DFT results

InAl3As4 (space group P-43m, No. 215), W_{Al}, an ordered alloy | r²SCAN with HSE06 band edges (remark: spin-orbit coupling matters here, and is left out; less sure for a partly filled d or f shell; a charge may not be stable) | (+2/+1) defect level above the top of the valence band 0.12 eV | (+2/+1) defect level below the bottom of the conduction band 2.03 eV
diamond cubic Si (space group Fd-3m), N on Si's site next to Sn on Si's site, net spin 1 μB at charge 0 and 0 μB at charge -1 | HSE06 | (0/−1) defect level above the top of the valence band 0.97 eV | (0/−1) defect level below the bottom of the conduction band 0.17 eV
HfO2 (space group Pca21), Si on Hf's site next to Ta on Hf's site, in its lowest form at each charge | HSE06 (remark: its two charges lie on unlike sites or axes; not checked against measurements) | (−1/−2) defect level above the top of the valence band 5.15 eV | pressure coefficient of the energy separation from the VBM up to the (-1/-2) level 24 meV/GPa | d(EC − ET)/dp, -1/-2 level -15 meV/GPa
sapphire (Al2O3), W_{i}, net spin 1 μB at charge -1 and 0 μB at charge -2 | r2SCAN (remark: one charge is never the lowest (negative U); this method missed its lab check) | (−1/−2) defect level above the top of the valence band 6.12 eV | (−1/−2) defect level below the bottom of the conduction band 1.03 eV
an extra Ni atom in amorphous GeS2, mean over cells' lowest sites | r²SCAN+rVV10 on r²SCAN geometries (remark: not checked against measurements; a learned potential made the glass; the guest binds to a flaw of the glass in some cells; charge or spin leaves the guest in some cells; inside a band) | (+2/+1) defect level above the top of the valence band -0.13 eV
C (space group Fd-3m, No. 227), Zn_{C}, net spin 1 μB at charge -1 and 0 μB at charge -2 | HISS (remark: this method missed its lab check) | (−1/−2) defect level above the top of the valence band 3.32 eV | (−1/−2) defect level below the bottom of the conduction band 2.70 eV
4H-SiC (space group P63mc), C on Si's site next to Sc on Si's site, in its lowest form at each charge | r2SCAN (remark: its two charges lie on unlike sites or axes; one charge would lose its carrier to a band; not checked against measurements) | (+1/0) defect level above the top of the valence band -0.39 eV | pressure coefficient of the energy separation from the VBM up to the (+1/0) level 27 meV/GPa | d(EC − ET)/dp, +1/0 level -25 meV/GPa
In on Si's site in free-standing monolayer WSi2N4 | r²SCAN+rVV10 (remark: a shallow level, mostly set by the cell's size; depends on the cell's size; such values missed their lab check) | (0/−1) defect level above the top of the valence band 0.41 eV | (0/−1) defect level below the bottom of the conduction band 1.83 eV | absolute (0/-1) transition level (vacuum level = 0) -4.81 eV